DFT results

At the r2SCAN meta-GGA level, SrCa2Zn2 (P4/mbm) shows a formation energy of -0.16 eV per atom.

At the vdW-DF level, CoPt3 (Pmmm) (remark: doubtful: it includes the strain energy of another functional's geometry) shows a formation energy of -0.02 eV per atom.

According to HSE06 hybrid DFT, Ti4V2C3N3 (P3m1) has a formation energy of -1.26 eV per atom.

According to BEEF-vdW, BaAgCuSe2 (Cmme) has a formation energy of -0.89 eV per atom.

At the HSE06 hybrid DFT level, Be3HgTe2S2 (Cmm2) shows a formation energy of -0.53 eV per atom.

According to GGA-PBEsol, Ag4Hg2Sn2Se3S5 (P1) has a formation energy of -0.22 eV per atom.

According to PET-MAD-S 1.6 (machine-learned potential), Cu6Al (R-3m) has a formation energy of -0.01 eV per atom.

According to BLYP, Ta4IrRhNi16 (P-1) (remark: doubtful: it includes the strain energy of another functional's geometry) has a formation energy of -0.23 eV per atom.